[DFT-LDA] ZnCdSSe (space group Pmm2), (010) in-plane biaxial strain of +2%, no out-of-plane cell relaxation: energy relative to the unstrained structure = 8.464 meV atom⁻¹, average in-plane stress (σxx + σyy)/2 (tensile > 0) = 2.793 GPa
[PET-OMat-S (machine-learned potential)] NbMoN2 (space group P-6m2), +4.5% shear strain between [0001] and [1-100]: energy relative to the unstrained structure = 16.25 meV atom⁻¹, σ_shear = 10.88 GPa
[rev-vdW-DF2] W4S3Se2Te3 (space group Pm), (001) in-plane biaxial strain of +3%, no out-of-plane cell relaxation (remark: doubtful: two programs disagree under rev-vdW-DF2): energy relative to the unstrained structure = 25.45 meV atom⁻¹
[DFT (PBEsol)] half-Heusler PtTiGe (space group F-43m), (111)-plane biaxial strain: -1%: energy relative to the unstrained structure = 3.339 meV atom⁻¹, average in-plane stress (σxx + σyy)/2 (tensile > 0) = -3.123 GPa
[PET-OMat-S (machine-learned potential)] InAgRb2Br6 (space group Fm-3m), (001)-plane biaxial strain: -1.2%: energy relative to the unstrained structure = 1.241 meV atom⁻¹, average in-plane stress (σxx + σyy)/2 (tensile > 0) = -0.500 GPa
[PET-MAD-S 1.6+D3(BJ) (machine-learned potential)] Sn3CaO4, 2D form, biaxially strained in plane by +1%: energy relative to the unstrained structure = 1.447 meV atom⁻¹, mean in-plane stress (σxx + σyy)/2 (negative in compression) = 0.615 N/m
[DFT (PBEsol)] BiNaS2 (space group R-3m), (0001)-plane biaxial strain: +0.75%: energy relative to the unstrained structure = 0.664 meV atom⁻¹, average in-plane stress (σxx + σyy)/2 (tensile > 0) = 0.700 GPa
[DFT (PBE)] CuP2 (space group P21/c), (010)-plane biaxial strain: +1%: energy relative to the unstrained structure = 1.237 meV atom⁻¹
[MACE-MPA-0 (machine-learned potential)] GeSi3O8 (space group P3), +1.6% uniaxial strain along [0001]: energy relative to the unstrained structure = 2.549 meV atom⁻¹, uniaxial normal stress (compression negative) = 3.078 GPa
[SevenNet-l3i5 (machine-learned potential)] PtFe (space group R-3m), +3% shear strain between [0001] and [1-100]: energy relative to the unstrained structure = 2.442 meV atom⁻¹, σ_shear = 1.789 GPa
[PET-OMat-S (machine-learned potential)] rhombohedral NiLiO2, (0001)-plane biaxial strain: -1.6%: energy relative to the unstrained structure = 4.161 meV atom⁻¹, average in-plane stress (σxx + σyy)/2 (tensile > 0) = -4.898 GPa
[PET-MAD-S 1.6 (machine-learned potential)] AgLi2HF2 (space group P-3m1), (0001)-plane biaxial strain: +3%: energy relative to the unstrained structure = 6.496 meV atom⁻¹, average in-plane stress (σxx + σyy)/2 (tensile > 0) = 3.250 GPa
[PET-OMat-S (machine-learned potential)] W2NbS5Se, 2D form, -3% uniaxial strain along the shortest lattice vector: energy relative to the unstrained structure = 10.03 meV atom⁻¹, 2D uniaxial stress σ (positive in tension) = -3.558 N/m
[PET-OMat-S (machine-learned potential)] Al5Cu3AuAg (space group Cm), (100) in-plane biaxial strain of -3%, no out-of-plane cell relaxation: energy relative to the unstrained structure = 22.15 meV atom⁻¹, average in-plane stress (σxx + σyy)/2 (tensile > 0) = -8.263 GPa
[DFT (PBE)] Cd2Sn2Se3Te (space group Pmmm), (001) in-plane biaxial strain of +2.25%, no out-of-plane cell relaxation (remark: doubtful): energy relative to the unstrained structure = 8.844 meV atom⁻¹
[DFT (PBE)] ordered InTe0.5S0.5 (space group Ima2), +2.25% shear deformation between [100] and [010]: energy relative to the unstrained structure = 0.462 meV atom⁻¹, σ_shear = 0.215 GPa
[PET-OMat-S (machine-learned potential)] VGaCs4As4 (space group I222), (010)-plane biaxial strain: -3.6%: energy relative to the unstrained structure = 10.32 meV atom⁻¹, average in-plane stress (σxx + σyy)/2 (tensile > 0) = -1.243 GPa
[PET-MAD-S 1.6 (machine-learned potential)] perovskite InLaO3, (001) in-plane biaxial strain of +2%, no out-of-plane cell relaxation: energy relative to the unstrained structure = 11.21 meV atom⁻¹, average in-plane stress (σxx + σyy)/2 (tensile > 0) = 6.091 GPa
[r2SCAN meta-GGA] PdBa2O3 (space group Immm), (001)-plane biaxial strain: +3% (remark: doubtful): energy relative to the unstrained structure = 17.02 meV atom⁻¹
[DFT (PBEsol)] CaCO3 (space group Pnma), (001)-plane biaxial strain: +1.6%: energy relative to the unstrained structure = 1.584 meV atom⁻¹, average in-plane stress (σxx + σyy)/2 (tensile > 0) = 1.344 GPa
[DFT (PBEsol)] Sn2GeC (space group P-4m2), +2% biaxial strain in the (001) plane: energy relative to the unstrained structure = 5.460 meV atom⁻¹, average in-plane stress (σxx + σyy)/2 (tensile > 0) = 2.185 GPa
[PBE+D3(BJ)] Bi3SbSeTe5 (space group Pm), uniaxial strain ∥ [100]: -1.6%: energy relative to the unstrained structure = 1.263 meV atom⁻¹, uniaxial normal stress (compression negative) = -0.778 GPa
[GFN1-xTB (tight binding)] SnSi3CGe3 (space group Cm), uniaxial strain ∥ [100]: +2%: energy relative to the unstrained structure = 2.711 meV atom⁻¹, uniaxial normal stress (compression negative) = 2.140 GPa
[PET-OMat-S (machine-learned potential)] Ni5Pt2Fe (space group P4/mmm), (001) in-plane biaxial strain of +1.5%, no out-of-plane cell relaxation: energy relative to the unstrained structure = 6.122 meV atom⁻¹, average in-plane stress (σxx + σyy)/2 (tensile > 0) = 5.417 GPa